First-principles data

[r2SCAN meta-GGA] LaAgTa2O7 (I-4m2): ordinary refractive index = 2.075, refractive index for polarisation parallel to the c-axis = 2.103
[r2SCAN meta-GGA] Ba2InAsS5 (Cmc21): refractive index for light polarized along the a axis = 2.833, index of refraction for b-polarized light = 2.402, refractive index for polarisation parallel to the c-axis = 2.447
[r2SCAN and r2SCAN+rVV10] BaZnSnS4 (Fdd2): refractive index for light polarized along the a axis = 2.232, index of refraction for b-polarized light = 2.101, refractive index for polarisation parallel to the c-axis = 2.315
[r2SCAN and r2SCAN+rVV10] Se3S2 (Cc): index of refraction for b-polarized light = 1.994, RI for light linearly polarised in the direction θ = 51° (from z), φ = 180° (from x) = 2.344, RI for light linearly polarised in the direction θ = 39° (from z), φ = 0° (from x) = 2.548
[r2SCAN and r2SCAN+rVV10] dirubidium trisulfide (Rb2S3) (Cmc21): refractive index for light polarized along the a axis = 2.080, index of refraction for b-polarized light = 1.771, refractive index for polarisation parallel to the c-axis = 1.873
[r2SCAN meta-GGA] YAgCr2O8 (I-4): ordinary refractive index = 2.418, refractive index for polarisation parallel to the c-axis = 2.323
[r2SCAN meta-GGA] Y3CuSnS7 (P63): ordinary refractive index = 2.664, refractive index for polarisation parallel to the c-axis = 2.648
[r2SCAN meta-GGA] C12H8CdN2O4S (P-421m): ordinary refractive index = 1.546, refractive index for polarisation parallel to the c-axis = 1.968
[r2SCAN meta-GGA] Zn3Sn2O7 (Cmc21): refractive index for light polarized along the a axis = 2.096, index of refraction for b-polarized light = 2.098, refractive index for polarisation parallel to the c-axis = 2.115
[r2SCAN and r2SCAN+rVV10] Tl2ZnI4 (P21): index of refraction for b-polarized light = 2.200, RI for light linearly polarised in the direction θ = 81° (from z), φ = 0° (from x) = 2.224, RI for light linearly polarised in the direction θ = 9° (from z), φ = 180° (from x) = 2.255
[r2SCAN meta-GGA] silver aluminum disulfide (AgAlS2) (Pna21): refractive index for light polarized along the a axis = 2.255, index of refraction for b-polarized light = 2.293, refractive index for polarisation parallel to the c-axis = 2.308; vs experimental value: AgAlS2 (chalcopyrite, I-42d): refractive index 2.3
[r2SCAN and r2SCAN+rVV10] Ag2GeSe2S (Cmc21): refractive index for light polarized along the a axis = 2.876, index of refraction for b-polarized light = 2.878, refractive index for polarisation parallel to the c-axis = 3.032
[r2SCAN meta-GGA] Cd3Se2S (Cc): index of refraction for b-polarized light = 2.484, RI for light linearly polarised in the direction θ = 63° (from z), φ = 0° (from x) = 2.485, RI for light linearly polarised in the direction θ = 27° (from z), φ = 180° (from x) = 2.485
[r2SCAN meta-GGA] Sr3LaTa3O12 (R3m): ordinary refractive index = 2.153, refractive index for polarisation parallel to the c-axis = 2.094
[r2SCAN and r2SCAN+rVV10] CdZn2Se3 (Cc): RI for light linearly polarised in the direction θ = 33° (from z), φ = 180° (from x) = 2.534, index of refraction for b-polarized light = 2.547, RI for light linearly polarised in the direction θ = 57° (from z), φ = 0° (from x) = 2.548
[r2SCAN meta-GGA] Y2AgAuS4 (P-6m2): ordinary refractive index = 2.223, refractive index for polarisation parallel to the c-axis = 2.527